| crystal | case | theory | remark | energy change on moving the solute from an interstitial site in bulk Rh to the most stable segregation site [eV] |
|---|---|---|---|---|
| B solute at the Σ5(310)[001] STGB in fcc Rh | area per solute atom of 0.91 nm² | RPBE | the same calculation in r2SCAN missed its lab check | -0.92 |